Simulation summary

fct CoPt, In<sub>Pt</sub>, 12.5% In
functional: PBEsol+DMFT
largest lasting moment of a d shell in the paramagnet: 1.389 μB
largest instantaneous moment of a d shell: 1.823 μB

D019 Fe<sub>3</sub>Sn, W<sub>Fe</sub>, 1 in 18
functional: PBEsol+DMFT
largest lasting moment of a d shell in the paramagnet: 2.006 μB
largest instantaneous moment of a d shell: 2.446 μB

RuCo<sub>2</sub>Ni (space group P4/mmm, no. 123), neutral O<sub>i</sub>, 32-atom cell
functional: PBEsol+DMFT
largest lasting moment of a d shell in the paramagnet: 0.898 μB
largest instantaneous moment of a d shell: 1.683 μB

Ti<sub>2</sub>IrPtCu<sub>2</sub>Al<sub>2</sub> (space group P-4m2, no. 115), neutral V<sub>Pt</sub>, 32-atom cell
functional: PBEsol+DMFT
largest lasting moment of a d shell in the paramagnet: 0.165 μB
largest instantaneous moment of a d shell: 1.600 μB

Nb<sub>2</sub>Fe(1 0 0) (space group I4/mmm, no. 139), 4.7 Å film
functional: PBEsol+DMFT
largest lasting moment of a d shell in the paramagnet: 2.068 μB
largest instantaneous moment of a d shell: 2.496 μB

FeGa (space group R-3m)
functional: PBEsol+DMFT
largest lasting moment of a d shell in the paramagnet: 1.638 μB
largest instantaneous moment of a d shell: 2.239 μB

Mn3Cu4Ge2 (space group P-62m), (10-10) surface, 6.0 Å film
functional: PBEsol+DMFT
largest lasting moment of a d shell in the paramagnet: 3.757 μB
largest instantaneous moment of a d shell: 3.857 μB

Zr<sub>3</sub>Fe<sub>2</sub>Ir (space group P4/mmm, no. 123)
functional: PBEsol+DMFT
largest lasting moment of a d shell in the paramagnet: 0.562 μB
largest instantaneous moment of a d shell: 1.764 μB

manganese disilicide, (001) thin film, about 15 Å thick, with Sn for the outermost Si
functional: PBEsol+DMFT
largest lasting moment of a d shell in the paramagnet: 0.735 μB
largest instantaneous moment of a d shell: 1.899 μB
mass enhancement of the quasiparticles: 2.024

YRh2GaSi (space group P4/nmm), (100) surface, 4.1 Å film
functional: PBEsol+DMFT
largest lasting moment of a d shell in the paramagnet: 0.031 μB
largest instantaneous moment of a d shell: 1.180 μB
mass enhancement of the quasiparticles: 1.037

HfZr<sub>2</sub>Cr<sub>2</sub>N<sub>5</sub>(0 0 1) (space group C2/m, no. 12), 9.8 Å film
functional: PBEsol+DMFT
largest lasting moment of a d shell in the paramagnet: 3.324 μB
largest instantaneous moment of a d shell: 3.555 μB

hexagonal Mn3Ge (space group P63/mmc), Mg substituting for Ge, 1 in 6
functional: PBEsol+DMFT
largest lasting moment of a d shell in the paramagnet: 3.048 μB
largest instantaneous moment of a d shell: 3.335 μB

FeZnSnO4 (space group Imma)
functional: PBEsol+DMFT
largest lasting moment of a d shell in the paramagnet: 3.855 μB
largest instantaneous moment of a d shell: 3.875 μB

NiNb2S4Se2 (space group C2/m), sheet, 1 layer
functional: PBEsol+DMFT
largest lasting moment of a d shell in the paramagnet: 0.068 μB
largest instantaneous moment of a d shell: 1.656 μB
mass enhancement of the quasiparticles: 1.096

Ti3Cr2C2N3 (space group R-3m), neutral N vacancy (next to 6 Ti), 40-atom cell
functional: PBEsol+DMFT
largest lasting moment of a d shell in the paramagnet: 2.015 μB
largest instantaneous moment of a d shell: 2.591 μB

CrMn<sub>2</sub>Ga(1 1 0) (space group P4/mmm, no. 123), 6.0 Å film
functional: PBEsol+DMFT
largest lasting moment of a d shell in the paramagnet: 4.554 μB
largest instantaneous moment of a d shell: 4.611 μB

Co<sub>2</sub>Zn<sub>2</sub>Ga(1 0 0) (space group P4/mbm, no. 127), 11.8 Å film
functional: PBEsol+DMFT
largest lasting moment of a d shell in the paramagnet: 0.874 μB
largest instantaneous moment of a d shell: 1.499 μB
mass enhancement of the quasiparticles: 2.239

CoNiZnGe (space group F-43m)
functional: PBEsol+DMFT
largest lasting moment of a d shell in the paramagnet: 0.382 μB
largest instantaneous moment of a d shell: 1.376 μB
mass enhancement of the quasiparticles: 1.543

CrSi<sub>4</sub>P<sub>4</sub> (space group P1, no. 1)
functional: PBEsol+DMFT
largest lasting moment of a d shell in the paramagnet: 2.066 μB
largest instantaneous moment of a d shell: 2.621 μB

Sc<sub>3</sub>Mn<sub>2</sub>PdGe<sub>3</sub>(0 1 0) (space group Amm2, no. 38), 5.6 Å film
functional: PBEsol+DMFT
remark: not the ground state
largest lasting moment of a d shell in the paramagnet: 3.517 μB
largest instantaneous moment of a d shell: 3.664 μB

B2 CoAl (space group Pm-3m), As substituting for Al, 12.5% As
functional: PBEsol+DMFT
largest lasting moment of a d shell in the paramagnet: 0.264 μB
largest instantaneous moment of a d shell: 1.331 μB

La<sub>3</sub>Mn<sub>2</sub>N<sub>5</sub>(1 0 0) (space group Immm, no. 71), 5.4 Å film
functional: PBEsol+DMFT
remark: not the ground state
largest lasting moment of a d shell in the paramagnet: 3.104 μB
largest instantaneous moment of a d shell: 3.359 μB

Heusler NbCo<sub>2</sub>Al, W<sub>Nb</sub>, 1 in 8
functional: PBEsol+DMFT
largest lasting moment of a d shell in the paramagnet: 0.603 μB
largest instantaneous moment of a d shell: 1.711 μB

HfB2, (10-11) film, about 15 Å thick, with V for the outermost Hf
functional: PBEsol+DMFT
largest lasting moment of a d shell in the paramagnet: 0.186 μB
largest instantaneous moment of a d shell: 1.838 μB
mass enhancement of the quasiparticles: 1.161

SrMnF<sub>5</sub> (space group C2/c, no. 15), O<sub>F</sub> (site 1 of 3), 1 in 20
functional: PBEsol+DMFT
remark: not the ground state
largest lasting moment of a d shell in the paramagnet: 3.920 μB
largest instantaneous moment of a d shell: 3.968 μB

Nb2MoCrN4 (space group C2/m), neutral N interstitial, 32-atom cell
functional: PBEsol+DMFT
largest lasting moment of a d shell in the paramagnet: 2.502 μB
largest instantaneous moment of a d shell: 2.810 μB

MgNi<sub>2</sub> (space group Fd-3m, no. 227), Ag<sub>Ni</sub>, 1 in 16
functional: PBEsol+DMFT
largest lasting moment of a d shell in the paramagnet: 0.142 μB
largest instantaneous moment of a d shell: 0.967 μB

MoSi2-type Au<sub>2</sub>Al, Ni<sub>Al</sub>, 1 in 9
functional: PBEsol+DMFT
largest lasting moment of a d shell in the paramagnet: 0.315 μB
largest instantaneous moment of a d shell: 0.971 μB

Ba<sub>2</sub>WO<sub>5</sub> (space group Pnma, no. 62), Fe<sub>W</sub>, 1 in 4
functional: PBEsol+DMFT
largest lasting moment of a d shell in the paramagnet: 2.438 μB
largest instantaneous moment of a d shell: 2.823 μB

HfMnIr<sub>2</sub>Co<sub>2</sub>Al<sub>2</sub> (space group P-4m2, no. 115), Ga<sub>Al</sub> (8-fold site), 1 in 8
functional: PBEsol+DMFT
largest lasting moment of a d shell in the paramagnet: 3.481 μB
largest instantaneous moment of a d shell: 3.659 μB

PtFe<sub>5</sub> (space group P-1, no. 2)
functional: PBEsol+DMFT
largest lasting moment of a d shell in the paramagnet: 2.152 μB
largest instantaneous moment of a d shell: 2.543 μB

La<sub>2</sub>CoPtO<sub>6</sub> (space group P2<sub>1</sub>/c, no. 14)
functional: PBEsol+DMFT
largest lasting moment of a d shell in the paramagnet: 2.752 μB
largest instantaneous moment of a d shell: 2.807 μB